Calculated properties

Compound & Symmetry & Case & Functional & Remark & Result \\
\hline
Ba3Hg2O & Cmcm & - & r²SCAN+rVV10 & - & shear modulus 9 GPa; Young's modulus 25 GPa \\
potassium tetracyanothallate(III) & I4₁/a & - & HSE06 & - & computed band gap 7.1 eV \\
tantalum telluride (Ta₂Te) & P4/nmm & - & optB86b-vdW & - & density 12.58 g/cm³; energy above competing phases -7 meV/atom; states at Fermi level 0.81 per eV per atom \\
cubic PbHfO3 & Pm-3m & - & r²SCAN & - & electronic permittivity by r2SCAN 6.01 \\
calcium cadmium selenide (Ca₄CdSe₅) & R3m & - & r²SCAN+rVV10 & - & bulk modulus 38 GPa \\
lanthanum nickel oxide (La₉Ni₅O₁₉) & Fmm2 & calcium interstitial (Caᵢ) & r²SCAN+U & may include the filling of a band & binding energy of one added Ca atom 5.66 eV; voltage for one added Ca atom 2.83 V \\
scandium uranium nitride (ScU₄N₅) & I4/mmm & - & r²SCAN & - & shear modulus 77 GPa; Young's modulus 204 GPa \\
Ga2GeI8 & C2/m & - & r²SCAN+rVV10 & - & formation energy -0.5 eV per atom \\
barium bismuth oxide (Ba₄BiO₆) & R3̄c & - & r²SCAN & - & formation energy -2.4 eV per atom \\
Ba₇CaFe₄Mn₄O₂₄(101̄4) slab & R3m & - & r²SCAN & perhaps lowered by a distortion & surface energy 0.8 J/m² \\
cubic AuBiCa(100) slab & - & - & r²SCAN+rVV10 & - & surface energy 0.8 J/m² \\
B2 GaRu(110) slab & - & sites: 1 & RPA, on RPBE's structures & - & adsorption energy of F in the RPA 0.07 eV \\
silver selenide (AgSe₂) & Pa3̄ & - & r²SCAN+rVV10 & - & bulk modulus 63 GPa \\
strontium cobalt gallium silicide (Sr₂Co₄GaSi₃) & P4mm & - & r²SCAN & - & shear modulus 61 GPa; Young's modulus 145 GPa \\
LiTi16Fe15 & Fm-3m & - & r²SCAN & - & volume 13 Å³ per atom \\
ordered Ga₀.₂Al₀.₈Sb & Imm2 & - & r²SCAN & - & net magnetic moment 0.0 μB per atom \\